Simulation summary

With DFT-PBEsol, we obtain for the band of the C-H stretch of CH bonded to two C and Ru (5 modes per cell) at the reacting site before the step O-Ru(C5H5)(CO)2* + H2O → O-Ru(OH)(CO)2* + CpH (earlier: RuCpEt(CO)2 binds at O-H and loses Et as C2H6) on α-cristobalite SiO2(101) with a single-silanol density of 4.9 nm⁻² (simulation cell of 1.6 nm²) a mean length of the stretching bonds of 1.091 Å.